DFT results

* In4Se3S in P-3m1, P-3m1 ordering, 0% unlike pairs: hybrid DFT (HSE06) (remark: doubtful: it includes the strain energy of another functional's geometry) energy relative to the P3m1 ordering -0.193 meV atom⁻¹
* Ga4Te3Se in P-3m1, P-3m1 ordering, 17% unlike pairs: PBE+D4 (remark: doubtful: it includes the strain energy of another functional's geometry) energy relative to the P3m1 ordering 1.181 meV atom⁻¹
* NaAgCl2 in P-3m1: PW91 (remark: doubtful: it includes the strain energy of another functional's geometry) energy relative to the P3m1 ordering -1.747 meV atom⁻¹
* W2S3Se in P-6m2, P-6m2 ordering, 20% unlike pairs: DFT (LDA) (remark: doubtful: it includes the strain energy of another functional's geometry) energy relative to the P3m1 ordering 0.816 meV atom⁻¹
* AlGaAs2 in P1: DFT (LDA) (remark: doubtful: it includes the strain energy of another functional's geometry) energy relative to the P3m1 ordering 0.425 meV atom⁻¹
* TaNbC2 in R-3m: MACE-MPA-0 (machine-learned potential) energy relative to the P3m1 ordering 2.186 meV atom⁻¹
* MgNiO2 in P-3m1: PBEsol+U (remark: doubtful: it includes the strain energy of another functional's geometry) energy relative to the P3m1 ordering 10.18 meV atom⁻¹
* Hf2SSe3 in P-3m1, P-3m1 order with 12% unlike pairs: DFT (LDA) (remark: doubtful: it includes the strain energy of another functional's geometry) energy relative to the P3m1 ordering -0.257 meV atom⁻¹
* Mo2S3Se in P-3m1, P-3m1 ordering, 20% unlike pairs: PBE+D3(BJ) energy relative to the P3m1 ordering 0.978 meV atom⁻¹
* TiW3Al2C2 in P-3m1, P-3m1 ordering, 17% unlike pairs: AM05 (remark: doubtful: it includes the strain energy of another functional's geometry) energy relative to the P3m1 ordering 0.639 meV atom⁻¹
* TiTaNbC3 in P-3m1, P-3m1 order with 33% unlike pairs: SCAN (remark: doubtful: it includes the strain energy of another functional's geometry) energy relative to the P3m1 ordering 0.486 meV atom⁻¹
* MoSSe in P-3m1: PW91 (remark: doubtful: it includes the strain energy of another functional's geometry) energy relative to the P3m1 ordering -1.028 meV atom⁻¹
* AlBP2 in Pmn21: PBE+D3 energy relative to the P3m1 ordering -73.22 meV atom⁻¹
* Zn2SeTe in Pmc21, Pm order with 67% unlike pairs: PET-OMat-S (machine-learned potential) energy relative to the P3m1 ordering -11.77 meV atom⁻¹
* Al4SeS3 in P-3m1, P-3m1 ordering, 17% unlike pairs: MACE-MPA-0 (machine-learned potential) (remark: doubtful: it includes the strain energy of another functional's geometry) energy relative to the P3m1 ordering 0.395 meV atom⁻¹
* Sn5S8Se2 in P-3m1, P-3m1 ordering, 10% unlike pairs: PBE+D3(BJ) energy relative to the P3m1 ordering 0.112 meV atom⁻¹
* InGaP2 in Pmn21, Pm order with 50% unlike pairs: DFT (r2SCAN) (remark: doubtful: it includes the strain energy of another functional's geometry) energy relative to the P3m1 ordering -12.92 meV atom⁻¹
* In2AsSb in Pmn21: hybrid DFT (HSE06) (remark: doubtful: it includes the strain energy of another functional's geometry) energy relative to the P3m1 ordering -4.216 meV atom⁻¹
* VTaNbC3 in P-3m1, P-3m1 order with 0% unlike pairs: vdW-DF-cx (remark: doubtful: it includes the strain energy of another functional's geometry) energy relative to the P3m1 ordering 8.063 meV atom⁻¹
* HfZrTiN3 in P-3m1, P-3m1 ordering, 33% unlike pairs: DFT (LDA) (remark: doubtful: it includes the strain energy of another functional's geometry) energy relative to the P3m1 ordering 0.655 meV atom⁻¹
* Ta3WC2 in P-3m1, P-3m1 ordering, 12% unlike pairs: DFT-PBE (remark: doubtful: it includes the strain energy of another functional's geometry) energy relative to the P3m1 ordering 11.00 meV atom⁻¹
* GaInN2 in Pmn21, Pm ordering, 50% unlike pairs: GFN1-xTB (tight binding) energy relative to the P3m1 ordering -13.52 meV atom⁻¹
* FeCoO2 in R-3m: DFT (r2SCAN) (remark: doubtful: it includes the strain energy of another functional's geometry) energy relative to the P3m1 ordering -9.923 meV atom⁻¹
* HfTiVN3 in P-3m1, P-3m1 ordering, 0% unlike pairs: DFT-PBE (remark: doubtful: it includes the strain energy of another functional's geometry) energy relative to the P3m1 ordering 5.995 meV atom⁻¹